FrIrF6 (space group R-3) by rev-vdW-DF2 → theoretical energy gap 0.0 eV
Pb3Sn2S3Se2 (space group R3m) by MS0 (remark: doubtful: the gap is so narrow that the bands may be crossed or inverted) → theoretical energy gap 0.1 eV
NaZnTeH (space group R-3m) by DSH → theoretical energy gap 3.7 eV
Pt2S3Te (space group P3m1), (0001) plane strained biaxially by -1.5% by SCAN → theoretical energy gap 0.0 eV